* Sn2PbSi5 (Pm), +1.2% biaxial strain in the (001) plane: PBE average DOS within approximately ±0.2 eV of the Fermi level 0.036 states/eV per atom, strain energy E$_s$ 2.984 meV atom⁻¹, direction-averaged in-plane stress σ$_{ip}$ (positive for tension) 1.490 GPa
* MoTe$_4$Ti (P$\bar{6}$m2, #187), +2.4% biaxial strain in the (0001) plane: LDA average DOS within approximately ±0.2 eV of the Fermi level 0.348 states/eV per atom, strain energy E$_s$ 10.17 meV atom⁻¹, direction-averaged in-plane stress σ$_{ip}$ (positive for tension) 2.790 GPa
* CoCu (R$\bar{3}$m, #166), +1.5% uniaxial strain along [11-20], other dimensions held: PBE average DOS within approximately ±0.2 eV of the Fermi level 0.948 states/eV per atom, mean Fermi speed 3.508 10⁵ m/s, spin polarization near the Fermi level -64.36 %, highest spin moment of any atom 1.620 Bohr magnetons, strain energy E$_s$ 2.293 meV atom⁻¹, uniaxial normal stress (compression negative) 4.293 GPa
* Co$_4$TiW (F$\bar{4}$3m, #216): PBE average DOS within approximately ±0.2 eV of the Fermi level 1.596 states/eV per atom, spin polarization near the Fermi level -15.72 %, highest spin moment of any atom 0.413 Bohr magnetons
* LiSn3O4 (Cmmm), at 20 GPa: r²SCAN average DOS within approximately ±0.2 eV of the Fermi level 0.243 states/eV per atom
* Hg2SeTe (P4/mmm): LDA average DOS within approximately ±0.2 eV of the Fermi level 0.512 states/eV per atom, mean Fermi speed 7.308 10⁵ m/s
* MoSe$_2$Te$_2$Zr (Cm, #8), +1% uniaxial strain along [001]: PBE+D3(BJ) average DOS within approximately ±0.2 eV of the Fermi level 0.547 states/eV per atom, strain energy E$_s$ 0.664 meV atom⁻¹, uniaxial normal stress (compression negative) 0.907 GPa
* CrGe$_2$Si$_2$W (Amm2, #38), -2% biaxial strain in the (100) plane: PBE (remark: doubtful) average DOS within approximately ±0.2 eV of the Fermi level 0.148 states/eV per atom
* Ta3W3N4 (P4mm), +1.5% uniaxial strain along [001]: r²SCAN+rVV10 average DOS within approximately ±0.2 eV of the Fermi level 0.253 states/eV per atom
* ordered Ti$_{0.5}$Zr$_{0.5}$Te$_2$ (P2/m, #10), -2.4% uniaxial strain along [010]: LDA (remark: doubtful) average DOS within approximately ±0.2 eV of the Fermi level 0.375 states/eV per atom
* BiNa$_2$O$_6$Ta (P4/mmm, #123), -1% uniaxial strain along [100]: PBEsol (remark: doubtful) average DOS within approximately ±0.2 eV of the Fermi level 0.195 states/eV per atom
* HgIn (R$\bar{3}$m, #166), +2.4% biaxial strain in the (0001) plane: r²SCAN+SOC average DOS within approximately ±0.2 eV of the Fermi level 0.442 states/eV per atom, mean Fermi speed 12.72 10⁵ m/s, direction-averaged in-plane stress σ$_{ip}$ (positive for tension) 0.185 GPa
* As$_2$BaNi$_2$ (C2/m, #12), +1.6% biaxial strain in the (001) plane: WC average DOS within approximately ±0.2 eV of the Fermi level 0.708 states/eV per atom
* YNbPtZn (Pm), +1% biaxial strain in the (001) plane, other dimensions held: PBE average DOS within approximately ±0.2 eV of the Fermi level 0.889 states/eV per atom, mean Fermi speed 2.533 10⁵ m/s, strain energy E$_s$ 2.431 meV atom⁻¹, direction-averaged in-plane stress σ$_{ip}$ (positive for tension) 2.190 GPa
* PdPtSi$_4$ (R$\bar{3}$m, #166), +4.5% shear strain between [1-100] and [0001]: PBE average DOS within approximately ±0.2 eV of the Fermi level 0.432 states/eV per atom, shear stress τ -0.422 GPa
* CuO$_2$Sn (P4mm, #99): r²SCAN+rVV10 (remark: doubtful) average DOS within approximately ±0.2 eV of the Fermi level 0.352 states/eV per atom, mean Fermi speed 3.851 10⁵ m/s